| formula | symmetry | system | expt. | method | remark | result |
|---|---|---|---|---|---|---|
| Y6BiSe5 | C2/m | (010) surface, 12.3 Å film | - | LDA | - | work function 3.10 eV |
| Mo2HfTaC2N2 | #12 | - | - | HSE | - | density of states within about 0.4 eV of the Fermi level 0.341 states/eV per atom |
| copper zinc silicon sulfide | #31 | substitutional Ta impurity at the Cu site (TaCu), dopant: Ta, 12.5% | undoped Cu2ZnSiS4 (wurtz-stannite, Pmn21): band gap 2.97 eV (300 K, indirect) | TM | doubtful: the moment doesn't fit the electron count, so bands are partly filled on this k-mesh | computed widest gap near the Fermi level 0.815 eV; computed gap between filled and empty levels 0.000 eV |
| (001) TaNb2W8 surface | #12 | 20.6 Å slab | - | GGA-PBEsol | - | surface energy 3.77 J/m2 |
| ScSbSe2Te | #8 | two-dimensional structure, 2-layer | - | mBEEF | doubtful | ionization energy 4.91 eV |
| Ni4Zn | #87 | - | - | r²SCAN | - | net magnetic moment 0.43 μB/atom |
| D019 Ti3Sn | #194 | substitutional Ag impurity at the Sn site (AgSn), dopant: Ag, 25% | - | HISS | doubtful: the average over energy may be far from the value at the Fermi level itself, and can even change the other way | density of states within about 0.4 eV of the Fermi level 0.592 states/eV per atom |
| MgGa2 | I4/mmm | (110) surface, 10.7 Å film | - | GAM | - | work function 3.72 eV |